1. triclinic AlGa7O12 in P-1, No. 2, chlorine interstitial: the study of a defect (r2SCAN, against HSE06's band edges) defect's formation energy in mid-gap, under the growth that favours it 5.38 eV, interstitial's formation energy in mid-gap, from its element 4.18 eV
2. orthorhombic In2MgAg2S5 in C2221, No. 20: a fit to the RPA's screening (on r2SCAN's bands) inverse range of the screening 1.22 Å⁻¹
3. orthorhombic Ir2Hf in Cmmm, No. 65: PBEsol density 19.82 g/cm³, energy above competing phases -14 meV/atom, states at Fermi level 0.60 per eV per atom
4. (012) monoclinic Ni3CoSi4 surface in P21/m, No. 11: RPBE adsorption energy of H by RPBE -0.51 eV
5. monoclinic WK2O4 in C2/m, No. 12: r2SCAN+rVV10 density 4.36 g/cm³, energy above competing phases -88 meV/atom, cohesive energy 5.48 eV/atom; vs lab value: density 4.208 g/cm³ (monoclinic)
6. (100) orthorhombic In2CaO4 surface in Pnma, No. 62, slab: large: the study of adsorption in HSE06 (starting from r2SCAN's structures) adsorption energy of CO by HSE06 -0.24 eV
7. hexagonal Zr7Sc in P-6m2, No. 187: r2SCAN bulk modulus 90 GPa
8. tetragonal In3AgAs2Te2 in P-4m2, No. 115: HSE06 calculated least direct gap 0.36 eV, calculated band gap with spin-orbit coupling 0.19 eV
9. Ba16ZrSn7S32 in P1: r2SCAN+rVV10 volume 28.8 Å³ per atom
10. cubic V8ScGd7F48 in Fm-3m, No. 225: r2SCAN+U (remark: the magnetic order is undecided) magnetic moment 0.52 μB per atom
11. Ti2CN in R-3m, (10-14) surface: r2SCAN adsorption energy of whole H2O in r2SCAN -0.62 eV
12. tetragonal Cu4Mn in I4/m, No. 87: r2SCAN shear modulus 58 GPa, Young's modulus 154 GPa
13. monoclinic CuYTeSe in P21/c, No. 14: r2SCAN+rVV10 magnetic moment 0.00 μB per atom
14. monoclinic Hf2Sb3Te in Cm, No. 8: r2SCAN magnetic moment 0.00 μB per atom
15. Ca48GaGe7O64 in Fm-3m: r2SCAN volume 13.9 Å³ per atom
16. orthorhombic MgLiN: r2SCAN density 2.43 g/cm³, energy above competing phases -63 meV/atom, cohesive energy 3.47 eV/atom; vs lab value: MgLiN (antifluorite type): density 2.41 g/cm³
17. cubic Pd6FeSc in Fm-3m, No. 225: r2SCAN volume 15.0 Å³ per atom
18. orthorhombic Ga2GeO6H2 in Pna21, No. 33: r2SCAN hole self-trapping energy 0.91 eV, depth of the self-trapped hole's level 2.30 eV
19. ScZr3N4 in Pm-3m: PBEsol magnetic moment 0.00 μB per atom
20. monoclinic HgAg2GeTe2Se2 in C2, No. 5, neutral vacancy on the selenium sublattice, Se-rich: r2SCAN+rVV10 formation energy 1.42 eV
21. CuIn3Sb2Te2 in Fmm2, (010) surface: r2SCAN+rVV10 semilocal ionisation energy 4.61 eV, semilocal electron affinity 4.34 eV
22. trigonal Zr6ON2 in P-31m, No. 162: r2SCAN bulk modulus 170 GPa
23. (0001) hexagonal Ti3GaN2 surface in P63/mmc, No. 194: r2SCAN surface energy 2.48 J/m²
24. orthorhombic Fe5B6 in Cmmm, No. 65: r2SCAN volume 7.9 Å³ per atom
25. rhombohedral Al4C3: HSE06 least vertical distance from the electrons' band to the next, near its edge, in HSE06, up to 5 eV 1.51 eV
26. orthorhombic Hf5Ge4 in Pnma, No. 62: OFR2 formation energy -0.73 eV per atom
27. (021) orthorhombic NiTa surface in Cmcm, No. 63, ISPIN = 1: r2SCAN surface energy 2.69 J/m²
28. orthorhombic AlCuSeS in I212121, No. 24: r2SCAN shear modulus 35 GPa, Young's modulus 90 GPa
29. rhombohedral TiZr3C2 in R3m, No. 160: r2SCAN volume 16.3 Å³ per atom
30. HfTaSi in Fmmm, (311) surface: r2SCAN surface energy 2.48 J/m²
31. Mg3MoN4 in Pmn21: r2SCAN+rVV10 volume 12.7 Å³ per atom
32. rhombohedral Y5N in R-3m, No. 166: r2SCAN calculated band gap 0.00 eV